## Mn₂CoN in #187
GGA-PBEsol results
N(E) within ~0.2 eV of EF: 1.127 states/eV per atom
average vF: 2.320 10⁵ m/s
spin polarization near the Fermi level: 19.21 %
maximum site-projected spin moment: 1.002 μB

## Nb₅Cr in #65, +2% biaxial strain parallel to (001)
r2SCAN-L results
N(E) within ~0.2 eV of EF: 1.296 states/eV per atom